Calculated properties

## bare Pt(111) versus amorphous HfO2 with 6.7 OH per nm², initial uptake of tetrakis(dimethylamido)hafnium with no inhibitor, precursor at 10 Pa
transition-state theory on optB88-vdW//r2SCAN+rVV10 (no better than guessing on published processes) results
remark: r2SCAN+rVV10 missed its lab check on sticking probabilities; first steps on ideal surfaces, not a film's selectivity; one patch of a glass that a learned potential made; this approach missed its lab check on selectivity; uptake on Pt(111) may be too high
log10 of the Pt(111)/HfO2 uptake rate ratio at 150 °C: 0.0
log10 of the Pt(111)/HfO2 uptake rate ratio at 250 °C: 0.0
log10 of the Pt(111)/HfO2 uptake rate ratio at 350 °C: 0.0